Calculated properties

Task: estimate the r2SCAN result for In2O3 (Ia-3) with Nb on 1.56% of the In sites (4.8×10²⁰ cm⁻³) (periodic array of neutral dopants, site beside 6 O, at the undoped r2SCAN lattice, site symmetry 2, no spin-orbit coupling) (remark: the same calculation in HSE06 missed its lab check; the Fermi level is uncertain).
Answer: E_F − E_V 2.859 eV and increase in the optical gap ΔE_g,opt 1.225 eV

Q: What does transition-state theory with Eckart tunneling on ωB97M-V//ωB97X-D3(BJ) give for the gas-phase silylation Sc(Me-amd)Cp2 + SiH4 → Sc(Me-amd)(SiH3)Cp + CpH (Me-amd: N,N'-dimethylacetamidinate) (remark: not checked against measurements)?
A: The base-10 logarithm of the high-pressure-limit probability of reaction per collision at 100 °C is -31.6, the base-10 logarithm of the high-pressure-limit probability of reaction per collision at 200 °C is -25.9, the base-10 logarithm of the high-pressure-limit probability of reaction per collision at 300 °C is -22.2 and the base-10 logarithm of the high-pressure-limit probability of reaction per collision at 400 °C is -19.5.

Task: estimate the ωB97X-D3(BJ) result for the transition state of the gas-phase protolysis Pt(CH3)(cod)I + HI → Pt(cod)I2 + CH4 (singlet path; cod: 1,5-cyclooctadiene).
Answer: imaginary frequency magnitude 1068 cm^-1, length of the additional Pt-H bond between the two reactants 1.85 angstrom, Mayer bond order of the extra platinum–hydrogen bond connecting the two reactant fragments 0.19 and Hirshfeld charge of the first reactant fragment 0.26 e

Q: What does HSE06-D3(BJ)//r2SCAN+rVV10 give for the ligand transfer O* + COF2 → O-COF* + F*, which hands F to a top Sn atom (originally bonded to 5 O) on pristine rutile SnO2(110) (in-plane supercell area: 1.29 nm2) (remark: not checked against measurements; sensitive to the slab's thickness)?
A: The binding energy of the reactant on the surface before reaction (negative if bound) is -1.64 eV and the reaction energy ΔE_r from the isolated reactants to the product is -2.49 eV.

Q: What does PBEsol on r2SCAN geometries give for an Au-for-Mo substitution in MoN [Pnma] (remark: not checked against measurements; the perfect host can distort, which makes this less sure)?
A: The solution energy of Au relative to bulk Au and bulk Mo is 4.88 eV.

Task: estimate the rev-vdW-DF2//r2SCAN+rVV10 result for the reaction 1/2 Cl2(g) → Cl(surface) on Cl-adsorbed diamond(100) (θ = 7.9 Cl/nm², clean starting surface: 2×1, symmetric dimers) (in-plane supercell area: 1.01 nm2) (remark: r2SCAN+rVV10 missed its lab check on metals; r2SCAN+rVV10's magnetism here may be an artefact).
Answer: average ΔE of reaction over the coverage range from zero to the present coverage -2.03 eV and average reaction energy from 4.0 per nm² to this coverage -1.92 eV

Q: What does rev-vdW-DF2 give for the reaction SiHF3* → SiF3* + H* on Co/Si-terminated CoSi2(110) (remark: this method missed its lab check; it probably has a faster way to split)?
A: The E_a from the adsorbed reactant is 0.55 eV and the transition-state energy referenced to the vapour-phase reactant is 0.34 eV.

Q: What does r2SCAN+rVV10 give for a surface Cu atom (bonded to O, and to F of the adsorbate; 0.7 Å below the adsorbate-free surface's top heavy atom) beside reacted HF (split into F (on Cu) and H (on O)) on bare (111) face of Cu2O (surface concentration Γ = 0.81 nm⁻²) (remark: another termination may be more stable; the surface is metastable, as it has a lower form; includes a rearrangement of the slab; other products may be lower)?
A: The interatomic distance between bonded Cu and O atoms is 1.84 angstrom and the d(Cu–F_ads) is 1.79 angstrom.

Task: estimate the DD-r2SCAN result for Si on Y's site in cubic Y2O3 [Ia-3] (on the Y site with 6 O neighbours at a mean 2.28 Å, net spin 1 μB at charge +2 and 0 μB at charge +1).
Answer: mass-weighted atomic displacement between the relaxed +2 and +1 charge states 2.83 amu^½ Å and max. atomic displacement, +2/+1 0.16 angstrom

Q: What does r2SCAN+rVV10//rev-vdW-DF2 give for the reaction Al(N(CH3)2)2(CH3)* → Al(N(CH3)2)2* + CH3* on Al-terminated D023-ZrAl3(110) (remark: the same calculation in rev-vdW-DF2 missed its lab check; no saddle was found on the path)?
A: The proposed-path barrier height above the adsorbed initial state is 0.52 eV and the peak energy of the proposed reaction pathway with respect to the gaseous reactant is -2.49 eV.

Task: estimate the rev-vdW-DF2//r2SCAN+rVV10 result for the removal of one surface atom as GeF2(g) on Ge(111):H (one H per top Ge atom) after 7.2 nm⁻² of the H is displaced by F (in-plane supercell area: 1.25 nm2) (remark: not checked against measurements; an upper bound).
Answer: removal energy at the easiest site found, with any ligands taken from the surface 1.76 eV

Q: What does r2SCAN+rVV10 give for the band of the umbrella of CH3 bonded to C (one mode per cell) at the reacting site after the step O-H* + Hf(MeCp)2Me(OMe) → O-Hf(MeCp)Me(OMe)* + MeCpH on α-cristobalite SiO2(101) with 4.9 single silanols per nm² (1.6 nm² cell) (remark: not checked against measurements; the product may have lower forms)?
A: The I_IR per cell (E ⊥ surface) is 0.2 km/mol.

Task: estimate the HSE06 result for a Ru-for-In substitution in c-In2O3 (S6-symmetric In site, charge +2, 3 unpaired electrons).
Answer: on-site IFC of Ru (softest axis) 25.0 eV/Å², on-site IFC of Ru (intermediate axis) 34.6 eV/Å² and on-site IFC of Ru (stiffest axis) 34.6 eV/Å²

Q: What does PBEsol give for the band of the scissor of CH2 bonded to two C (mixed with the antisymmetric deformation of CH3 bonded to O; one mode per cell) at the reacting site after the step Si-H* + Si(nPr)(OMe)3 → Si-Si(nPr)(OMe)2* + MeOH on Si(100)-(2×1), with one H on each dimer atom (1.2 nm² cell) (remark: not checked against measurements; the product may have lower forms)?
A: The I_IR per cell (E ⊥ surface) is 0.3 km/mol.

Task: estimate the TASK on r2SCAN+rVV10 geometries result for an orthorhombic (Pca2_1) Hf0.5Zr0.5O2(001) ferroelectric capacitor with W(110) electrodes at zero bias (8 cation layers thick, ordered cation sublattice, bcc W matched to the film's in-plane cell, single-domain model with abrupt interfaces, polarization taken relative to cubic fluorite, Nb-substituted first electrode plane at the top interface, polarization pointing toward that interface) (remark: not checked against measurements).
Answer: electric field across the film thickness (negative when opposing the polarisation) -1.8 MV/cm

Task: estimate the HSE06 on r2SCAN geometries result for heavily Se-doped 4H-SiC (P6_3mc) with 6.25% substitution on the Si sublattice (3.0×10²¹ cm⁻³) (ordered neutral k-site dopants, 4 C neighbors, undoped-host lattice (r2SCAN), site sym. m, w/o SOC) (remark: not checked against measurements; another form is close in energy, and other methods may prefer it; the conduction band edge is ill-defined).
Answer: change in energy on doping of the lowest level arising from the conduction band edge splitting -0.320 eV, spectral weight (split conduction band edge, lowest level) 41 %, ΔE_C on doping, 2nd-lowest sublevel of the split edge -0.006 eV, spectral weight of the second-lowest level formed by splitting of the conduction band edge E_c 26 %, energy change from undoped to doped crystal for the third-lowest sublevel of the conduction band minimum 0.173 eV and SW of the third-lowest conduction-band-edge sublevel 15 %